Simulation summary

Within r2SCAN shifted to the HSE06 gap, RbMnO4 (No. 62) is found to have a refractive index n along [100] at λ = 589 nm of 2.14, a refractive index for 589 nm light polarised parallel to the b-axis of 2.14 and a n (E ∥ c, λ = 589 nm) of 2.15.
C16H14O10 (No. 2) was studied in r2SCAN+rVV10 shifted to the HSE06 gap, where its principal refractive index at 589 nm (51° from b) equals 1.56, its index of refraction at 589 nm for light polarized 46° from the c-axis equals 1.93 and its principal refractive index at 589 nm (48° from b) equals 2.23.
PrTbNBr3 (No. 12) was studied in r2SCAN+rVV10 shifted to the HSE06 gap, where its 589 nm refractive index along an indicatrix axis inclined at 21° to a equals 2.11, its refractive index for 589 nm light polarised parallel to the b-axis equals 2.16 and its index of refraction at 589 nm for light polarized 51° from the c-axis equals 2.18.
Within r2SCAN shifted to the HSE06 gap, Tl3(CO3)F (No. 176) is found to have an ordinary refractive index at 589 nm of 2.19 and a n (E ∥ c, λ = 589 nm) of 2.02.
Within r2SCAN+rVV10 shifted to the HSE06 gap, BaSrMnS3 (Cmcm) is found to have a refractive index n along [100] at λ = 589 nm of 2.31, a refractive index for 589 nm light polarised parallel to the b-axis of 2.24 and a n (E ∥ c, λ = 589 nm) of 2.27.
Within r2SCAN+rVV10 shifted to the HSE06 gap, RbLaUS4 (No. 74) is found to have a refractive index n along [100] at λ = 589 nm of 2.24, a refractive index for 589 nm light polarised parallel to the b-axis of 2.09 and a n (E ∥ c, λ = 589 nm) of 2.13.
Li2ErSbS4 (No. 10) was studied in r2SCAN shifted to the HSE06 gap, where its refractive index n for 589 nm light polarised nearly normal to the b–c plane equals 2.90, its refractive index for 589 nm light polarised parallel to the b-axis equals 3.18 and its index of refraction at 589 nm for light polarized 7° from the c-axis equals 3.20.
OsC3O3I2 (No. 12) was studied in r2SCAN+rVV10 shifted to the HSE06 gap, where its refractive index for 589 nm light polarised parallel to the b-axis equals 2.12, its index of refraction at 589 nm for light polarized 37° from the c-axis equals 2.13 and its 589 nm refractive index along an indicatrix axis inclined at 19° to a equals 2.25.
Within r2SCAN+rVV10 shifted to the HSE06 gap, Cs2PdBrCl3 (No. 38) is found to have a refractive index n along [100] at λ = 589 nm of 1.62, a refractive index for 589 nm light polarised parallel to the b-axis of 1.79 and a n (E ∥ c, λ = 589 nm) of 1.84.
CsGaGeSe3 (Cmcm) was studied in r2SCAN+rVV10 shifted to the HSE06 gap, where its refractive index n along [100] at λ = 589 nm equals 3.09, its refractive index for 589 nm light polarised parallel to the b-axis equals 2.76 and its n (E ∥ c, λ = 589 nm) equals 2.82.
Within r2SCAN shifted to the HSE06 gap, Ga2MoO4(SeO3)2 (Pnma) is found to have a refractive index n along [100] at λ = 589 nm of 1.91, a refractive index for 589 nm light polarised parallel to the b-axis of 2.08 and a n (E ∥ c, λ = 589 nm) of 1.94.
Within r2SCAN shifted to the HSE06 gap, Li8Sb2Po (No. 71) is found to have a refractive index n along [100] at λ = 589 nm of 3.13, a refractive index for 589 nm light polarised parallel to the b-axis of 3.39 and a n (E ∥ c, λ = 589 nm) of 3.30.